Computed values

Crystal, Space group, System, Theory, Remark, Average electron effective mass [m₀]
monoclinic MgGa2Se2S2, C2, with the lattice vectors of MgAl2Se2S2, MS2, -, 0.21
rhombohedral CdSc2SiO6, R3, with the lattice vectors of CdIn2SiO6, PBEsol, -, 0.55
monoclinic C6Br6, P2_1/c, -, rVV10, -, 0.60
trigonal SrSiVSbO8, P3, -, HSE06, -, 0.76
Ga2BPAs2, Imm2, +2% biaxial strain in the (001) plane, LDA, doubtful: the gap is so narrow that the bands may be inverted, 0.31
tetragonal Mg2HgZnS4, I-42m, shear strain of +0.75% between the [100] and [001] directions, vdW-DF-cx, -, 0.19
In2CN2O2, P63/mmc, -, r2SCAN, -, 0.41
tetragonal ordered CdSe0.2Te0.8, I-4, shear strain of +2.25% between the [110] and [001] directions, LDA, -, 0.04
cubic perovskite KNbO3, -, -, MVS, -, 0.42
monoclinic ThZrTiO6, Cm, uniaxial strain ∥ [100]: -0.8%, PBEsol, doubtful, 2.73
tetragonal ZrSnSi2O8, I-4, "biaxial ε_∥ = +1.5%, (001) plane", MS-B86bl, -, 0.46
rhombohedral BN, -, at 1.5 GPa, BEEF-vdW, -, 0.55
orthorhombic SrLi2SiTe4, I222, -, PBEsol, -, 0.31
tetragonal LiInGeS4, I-4, -, WC, -, 0.35
tetragonal Ac2La4O8IBr, I4/mmm, -, r2SCAN, -, 1.55
rhombohedral H4SnNCl3, R3, with the lattice vectors of H4SnNBr3, LAK, -, 1.35